CrCoPt2 in I4/mmm
functional: r²SCAN
theoretical band gap with spin-orbit coupling: 0.00 eV

monoclinic Ta2RuPt in C2/m
functional: r²SCAN
theoretical band gap with spin-orbit coupling: 0.00 eV